According to r2SCAN+SOC, electron transport in SbSr2 (I4/mmm, tetragonal) (remark: The undoped crystal's own electrons and holes change the coefficient by 10 μV/K or more up to 10²⁰ per cm³ at 300 K, up to 10²¹ at 600 K and up to 10²¹ at 900 K, and the second set's often at heavier doping and lower temperature too. Those values, of which some even have their sign reversed, hang on the overlap, and on giving electrons and holes the same relaxation time. r2SCAN can close a real gap. HSE06 gives these bands no gap) has a Seebeck coefficient S at T = 900 K and doping concentration 1e+18 cm⁻³ of -12 μV/K, a Seebeck coefficient S at T = 900 K and doping concentration 1e+19 cm⁻³ of -12 μV/K, a Seebeck coefficient S at T = 900 K and doping concentration 1e+20 cm⁻³ of -16 μV/K and a Seebeck coefficient S at T = 900 K and doping concentration 1e+21 cm⁻³ of -48 μV/K.
At the r2SCAN meta-GGA level, La2O6TiZn (P21/c, monoclinic) shows a percentage lattice strain Δa/a at 1% volume dilatation of 0.24, a Δb/b (%) per 1% ΔV/V of 0.45 and an axial strain εc (%) at a volume strain of 1% of 0.29.
According to r2SCAN+rVV10, CeClTe (P4/nmm, tetragonal) (evaluated at temperature T = 300 K) has a cubic anharmonic force as a percentage of the harmonic force at classical thermal displacements of 16, a percent of heat-carrying phonon scattering due to four-phonon processes of 8 and a 100 × κC/(κP + κC) of 3.
At the r2SCAN+SOC level, holes in Na2Pd(SeO4)2 (P-1) (remark: The holes are so heavy that they may hop rather than move in bands, which the calculation assumes) shows a Seebeck coefficient S at T = 900 K and doping concentration 1e+18 cm⁻³ of 826 μV/K, a Seebeck coefficient S at T = 900 K and doping concentration 1e+19 cm⁻³ of 627 μV/K, a Seebeck coefficient S at T = 900 K and doping concentration 1e+20 cm⁻³ of 428 μV/K and a Seebeck coefficient S at T = 900 K and doping concentration 1e+21 cm⁻³ of 227 μV/K.
According to r2SCAN meta-GGA, perovskite GaO3Y has an αa (300 K) of 5.2 ppm/°C, a thermal expansion coefficient along the b axis at 300 K of 9.7 ppm/°C and a linear thermal expansion coefficient along the c axis at 300 K of 9.7 ppm/°C.
At the HSE06+SOC level, electron transport in O7RhSbY2 (Imma, orthorhombic) shows a Seebeck coefficient S at T = 900 K and doping concentration 1e+18 cm⁻³ of -620 μV/K, a Seebeck coefficient S at T = 900 K and doping concentration 1e+19 cm⁻³ of -422 μV/K, a Seebeck coefficient S at T = 900 K and doping concentration 1e+20 cm⁻³ of -236 μV/K and a Seebeck coefficient S at T = 900 K and doping concentration 1e+21 cm⁻³ of -104 μV/K.
According to r2SCAN meta-GGA, Ga2GeSe (I-42d, tetragonal) has a largest longitudinal component of the piezoelectric stress tensor in any direction of 0.51 C/m², a maximum longitudinal piezoelectric strain coefficient of 5.6 pC/N, a maximum shear piezoelectric charge constant of 10.0 pC/N, a hydrostatic charge coefficient dh (absolute value) of 0.0 pC/N, a maximum longitudinal piezoelectric voltage coefficient of 38.4 mV m/N and a (k_t²)_max of 1.5 %.
At the r2SCAN+rVV10 level, In3AsTe3 (Cm) (at 300 K) shows a cubic anharmonic force as a percentage of the harmonic force at classical thermal displacements of 20, a percent of heat-carrying phonon scattering due to four-phonon processes of 26 and a 100 × κC/(κP + κC) of 2.
At the r2SCAN+rVV10 level, SiSe2 (I-42d) (at 300 K) shows a lattice thermal conductivity κL in the a direction of 6.3 W/(m K), a phonon thermal conductivity along b of 6.3 W/(m K) and a phonon thermal conductivity parallel to c of 7.7 W/(m K).
According to r2SCAN+SOC, p-type transport in BeSe2Zn (I-42d, tetragonal) has a Seebeck coefficient S at T = 900 K and doping concentration 1e+18 cm⁻³ of 673 μV/K, a Seebeck coefficient S at T = 900 K and doping concentration 1e+19 cm⁻³ of 475 μV/K, a Seebeck coefficient S at T = 900 K and doping concentration 1e+20 cm⁻³ of 284 μV/K and a Seebeck coefficient S at T = 900 K and doping concentration 1e+21 cm⁻³ of 130 μV/K.
According to r2SCAN meta-GGA, Hf2Pt4Sb4Zr (I-42m, tetragonal) (evaluated at temperature T = 300 K) has a 50% thermal conductivity accumulation frequency of 41 cm-1 and a 90% thermal conductivity accumulation frequency of 92 cm-1.
At the HSE06+SOC level, AlCu2GaTe4 (I-4, tetragonal) shows an intrinsic carrier concentration at 900 K of 9.3e+15 cm⁻³.